Simulation summary

Compound; Symmetry; System; Method; Atomic volume [Å³/atom]
trigonal Al3PAs2; P3m1; (11-20) in-plane biaxial strain of +1.5%; PET-MAD-S 1.6 (machine-learned potential); 22.6